Formula	Space group	Case	Method	Remark	Result	measured
cubic perovskite rubidium zinc fluoride	-	-	DFT (r2SCAN)	-	unit cell dimension a 4.107 angstrom	a = 4.11 Å (cubic perovskite, low-temperature phase)
(11-20)-oriented trigonal GaAlNP surface	#156	7.1 Å film	RPBE	doubtful: it includes the strain energy of another functional's geometry	γ_surf 0.4 J/m2	-
tetragonal BaPbTi2O6	#99	-	DFT-PBEsol	-	unit cell dimension a 3.935 angstrom; lattice parameter c 8.046 angstrom; crystallographic density D_x 7.146 g/cm^3; mean distance to the closest neighbouring atom 2.066 angstrom; mean Pb–neighbor distance (12 nearest neighbors) 2.791 angstrom	-
tetragonal Ni2SSe	#99	2D sheet, 5 layers	DFT (LDA)	-	mean density of states in a window of roughly ±0.2 eV centred on E_F 1.200 states/eV per atom	-
monoclinic Bi2Sb2S3Se3	#6	-	PET-MAD-S 1.6+D3(BJ) (machine-learned potential)	-	E_form -0.4 eV/atom	-
monoclinic VSnSe4	#10	-	DFT (LDA)	-	mean density of states in a window of roughly ±0.4 eV centred on E_F 0.604 states/eV per atom; maximum spin magnetic moment on a single atom 0.000 Bohr magnetons	-
ScGaS3	-	2D sheet	DFT-PBE	-	unit cell dimension a 3.745 angstrom; thickness between the outermost atoms 6.050 angstrom	-
B2 nickel monoaluminide	#221	-	DFT (r2SCAN)	-	mean density of states in a window of roughly ±0.4 eV centred on E_F 0.429 states/eV per atom	-